First-principles data

formula & case & theory & remark & (+1/0) charge transition level above the a-InGaZnO4 VBM [eV] \\
\hline
an O vacancy near the interface of amorphous SiO2 on amorphous InGaZnO4 (model 2) & 0.4 Å into the amorphous SiO2 from interface 1 & r2SCAN & one site in one model; a metastable level in HSE06; includes a wider rearrangement of the stack; the same calculation in HSE06 missed its lab check & 0.59 \\